DFT results

Q: What does detailed balance with unit sticking on RPBE//rev-vdW-DF2 give for Al(CH3CH(CH2)CH3)Br2 adsorbed on Al-terminated γ-TiAl(110) (remark: the same calculation in rev-vdW-DF2 missed its lab check on binding energies)?
A: The common logarithm of the desorption rate coefficient k<sub>des</sub> in s⁻¹ at 200 °C is 10.0, the common logarithm of the desorption rate coefficient k<sub>des</sub> in s⁻¹ at 300 °C is 11.3 and the common logarithm of the desorption rate coefficient k<sub>des</sub> in s⁻¹ at 400 °C is 12.3.

Q: What does r²SCAN give for a Pb-for-Si substitution in 4H-SiC [No. 186] (4H phase, neutral defect on the Si h site)?
A: The Pb off-centering distance d<sub>off</sub> is 0.01 Å.

Task: estimate the DD-r2SCAN result for the Si self-interstitial in beta-Si<sub>3</sub>N<sub>4</sub> (total spin moment of 1 μB in the -1 charge state and 0 μB in the -2 charge state) (remark: such values missed their lab check).
Answer: vertical PL energy, conduction band electron captured by the defect at q = -1 0.69 eV, vertical electron photoionization energy of the defect in charge state -2 3.31 eV, vertical photoluminescence energy for hole capture at charge -2 3.65 eV and vertical optical transition energy for hole ionization at q = -1 6.26 eV

Task: estimate the r²SCAN result for Si on In's site next to a vacancy of Ga in CuAu-I ordered InGaAs2 [P-4m2] (an ordered alloy, in its lowest form at each charge) (remark: not checked against measurements).
Answer: lowest of the three principal elastic dipole components, charge -2, Fermi level pinned to the VBM (positive = lattice dilation) -13.3 eV, median eigenvalue of P<sub>ij</sub> for q = -2 and E<sub>F</sub> = E<sub>v</sub> (positive = lattice expansion) -12.1 eV and maximum eigenvalue of the elastic dipole tensor P<sub>ij</sub> for q = -2 and E<sub>F</sub> = E<sub>VBM</sub> (positive = expansive) -9.4 eV

Task: estimate the DD-RSH-CAM result for an As-for-S substitution in triclinic Ge<sub>4</sub>Se<sub>3</sub>S [No. 2] (alloy with an ordered atomic arrangement) (remark: this method missed its lab check).
Answer: highest stable charge state 0.00 e and lowest stable charge state -1 e

Q: What does scalar-relativistic PBE0 give for a two-atom system of uncharged H and Cs in free space (lowest-lying state found, central collision (b = 0), energy in the centre-of-mass frame) (remark: not checked against measurements)?
A: The r<sub>min</sub>(E = 1 eV) is 1.587 Å, the r<sub>min</sub>(E = 3 eV) is 1.421 Å, the r<sub>min</sub>(E = 10 eV) is 1.138 Å, the r<sub>min</sub>(E = 30 eV) is 0.855 Å, the r<sub>min</sub>(E = 100 eV) is 0.580 Å and the r<sub>min</sub>(E = 300 eV) is 0.3729 Å.

Task: estimate the HSE06 result for polar orthorhombic Hf<sub>0.5</sub>Zr<sub>0.5</sub>O<sub>2</sub> (space group Pca2_1) with 6.25% of the cations replaced by V and 3.12% of the anions replaced by N (zero stress, single Hf<sub>15</sub>Zr<sub>15</sub>V<sub>2</sub>O<sub>62</sub>N<sub>2</sub> SQS, single domain, axis 1 ∥ long axis, axis 3 ∥ P (fluorite reference)) (remark: not checked against measurements).
Answer: d<sub>31</sub> -8.8 pm/V, d<sub>32</sub> -1.5 pm/V, d<sub>15</sub> -8.4 pm/V and d<sub>24</sub> 6.3 pm/V

Task: estimate the rev-vdW-DF2 result for the reaction SiFN(CH3)2* → SiN(CH3)2* + F* on Si-terminated C54-TiSi2(111).
Answer: breaking Si-F bond distance at the TS 2.34 Å, magnitude of the imaginary frequency at the transition state in the rigid-slab approximation 118 cm-1, net Bader charge of the adsorbate at the transition state -0.61 e and ΔZPE‡ (forward) -0.04 eV

Task: estimate the r2SCAN+rVV10//rev-vdW-DF2 result for dissociation of adsorbed SiHI<sub>3</sub> into SiHI<sub>2</sub>* and I* on Si-terminated NiSi<sub>2</sub>(111) (remark: not checked against measurements).
Answer: ΔE<sub>rxn</sub> (species adsorbed separately) -1.31 eV

Q: What does LC-ωPBE-D3(BJ)/SMD//B3LYP-D4 give for the breaking of the In-P bond in a cluster model of InP, In(OH)<sub>2</sub>(H<sub>2</sub>O)-PH<sub>2</sub>, on reaction with HF in the aqueous phase (no further explicit waters, etchant at 1 mol/L, a path on which the metal first binds the new group) (remark: this method missed its lab check; includes the metal's uptake of water; the metal may hold too few waters)?
A: The ΔG of the product complex vs. separated reactants (25 °C) is -3.5 kJ/mol.

Task: estimate the rev-vdW-DF2//r2SCAN+rVV10 result for the reaction O-Ru(EtCp)* + H2O + H2O → O-Ru(OH)* + EtCpH + H2O (co-reactant's ligand exchange; following O-H* + Ru(EtCp)(dmpd) → O-Ru(EtCp)* + Hdmpd; the grafted Ru is bonded to one O and one OH of the surface; dmpd = 2,4-dimethylpentadienyl) on α-cristobalite SiO2(101) with 4.9 single silanols per nm² (1.63 nm² cell) (remark: r2SCAN+rVV10 missed its lab check on barriers; a lower path may exist; a spin crossing wasn't calculated).
Answer: activation energy with respect to the adsorbed reactant 1.24 eV and transition-state energy relative to the separated reactants -0.31 eV

Task: estimate the r²SCAN result for an O vacancy in amorphous Ga-Zn oxide (Ga:Zn = 1:2) (156-atom sample no. 6, Fermi level at the conduction band minimum, against ½O2) (remark: a learned potential made the glass; not checked against measurements).
Answer: E<sub>f</sub> + E<sub>m</sub> (lowest formation energy, long-range migration barrier), q = +2 4.33 eV

Task: estimate the r2SCAN ΔSCF on r2SCAN+rVV10 geometries result for a surface Si atom (bonded to Cl and 2 Si, and to O of the adsorbate; 1.9 Å below the adsorbate-free surface's top heavy atom) beside reacted EtCOOH (inserted into a surface Si-Si bond) on Si(100)-(2×1), with one Cl on each dimer atom (coverage 0.85 per nm²) (remark: other products may be lower).
Answer: Si 2p3/2 XPS peak position on a binding-energy scale zeroed at the adsorbate-free surface's vacuum level and calibrated with one measured line 106.43 eV, Si 2p3/2 relative binding energy (substrate line set to zero) 1.51 eV, ΔBE_initial(Si 2p3/2) vs. substrate peak 0.94 eV and ΔBE_final(Si 2p3/2) vs. substrate peak 0.57 eV

Task: estimate the r²SCAN result for Mg-doped monoclinic HfO<sub>2</sub> (P21/c) with Mg on 3.12% of cation sites and charge-compensating vacancies on 1.56% of O sites (no applied stress, one SQS realization with cell contents Hf<sub>31</sub>MgO<sub>63</sub>).
Answer: one third of the trace of the static dielectric tensor at fixed strain 17.3, lowest principal static κ at fixed strain 14.5, intermediate principal component of the static permittivity tensor (clamped) 18.1 and largest eigenvalue of the static dielectric tensor at fixed strain 19.5

Q: What does B2GP-PLYP-D3(BJ)//ωB97X-D3(BJ) give for gaseous SiF3(OtBu) (name: (tert-butoxy)trifluorosilane) (remark: not checked against measurements)?
A: The vertical ionisation energy (VIE) is 11.34 eV, the adiabatic IE is 10.15 eV, the EA_ad (anion is a loosely bound fragment complex) is 0.19 eV and the anion vertical detachment energy (anion consists of loosely bound fragments) is 3.29 eV.

Q: What does r²SCAN give for O interstitial in amorphous In-Ga-Zn-O (In:Ga:Zn = 1:1:2) (site average) (remark: a learned potential made the glass; not checked against measurements, and a related check on crystals missed)?
A: The (0/2−) transition level above the valence band is 0.50 eV.